[MACE-MPA-0 (machine-learned potential)] Hf4Zr2C3N3 [Cm], +2.4% (010) biaxial strain: E_strain = 22.84 meV/atom, ⟨σ_∥⟩ (tension positive) = 11.89 GPa
[DFT-PBE] ordered Mg0.5Zn0.5S0.5Se0.5 [P3m1], +1% (0001) biaxial strain: E_strain = 1.296 meV/atom, ⟨σ_∥⟩ (tension positive) = 0.964 GPa
[PET-MAD-S 1.6 (machine-learned potential)] Ti2Nb3Mo3 [Pmm2], +1.2% (010) biaxial strain: E_strain = 2.497 meV/atom, ⟨σ_∥⟩ (tension positive) = 1.920 GPa
[MACE-MPA-0+D3(BJ) (machine-learned potential)] ordered CuIn0.5Ga0.5O2 [P-3m1], -1.2% (0001) biaxial strain: E_strain = 2.336 meV/atom, ⟨σ_∥⟩ (tension positive) = -2.483 GPa
[PET-OMat-S (machine-learned potential)] 33R-SiC [R3m], -3% uniaxial strain along [1-100], other dimensions held: E_strain = 14.66 meV/atom, uniaxial stress (tension positive) = -15.27 GPa
[DFT-PBE] BaPbOS [R3m], uniaxial strain ε = -1% along [0001]: E_strain = 0.476 meV/atom, uniaxial stress (tension positive) = -0.541 GPa
[PET-OMat-S (machine-learned potential)] ZrHf2C2Si [P3m1], -3.6% biaxial strain in the (0001) plane, other dimensions held: E_strain = 54.84 meV/atom, ⟨σ_∥⟩ (tension positive) = -17.71 GPa
[DFT-PBEsol] Sn6SiO8 [P63mc], -1.6% (0001) biaxial strain: E_strain = 3.028 meV/atom, ⟨σ_∥⟩ (tension positive) = -1.502 GPa